## pristine Cu(111), C atom (in C4H13AlN; bonded to 3 H and C) of reacted AlH3(NEtMe2) (split into C4H13AlN (on Cu) and H (on Cu)), surface coverage 1.14 nm⁻²
r2SCAN ΔSCF on r2SCAN+rVV10 geometries results
remark: its lab check passed, but had no case like this; other products may be lower; the hole is probably overscreened in this small cell
core-level C 1s binding energy (from the Fermi level, calibrated to one measured line): 285.44 eV